First-principles data

BiGaO₃ (space group R3̄c, No. 167)
functional: DD-RSH-CAM
computed band gap: 3.9 eV

COTe (space group R3m, No. 160), +1% uniaxial strain parallel to [112̄0]
functional: TASK
computed band gap: 4.1 eV

C10H16N4O4 (space group P21/c), at 2 GPa
functional: DSH
computed band gap: 6.9 eV

WMo₂S₃Se₃ (space group Cm, No. 8)
functional: HSE06+D3(BJ)
computed band gap: 1.2 eV

lead(IV) fluoride (space group C2/c, No. 15)
functional: LC-ωPBE
computed band gap: 8.1 eV

Lu3CAs (space group Cmcm), on the lattice of Sc3CAs
functional: BEEF-vdW
computed band gap: 0.0 eV

CdZn4S2Se3 (space group R3m), +2.4% biaxial strain in the (0001) plane, other dimensions held
functional: mBJ
computed band gap: 2.6 eV

YLuAu6 (space group Pmm2), -0.75% uniaxial strain along [001]
functional: HSE06
computed band gap: 0.0 eV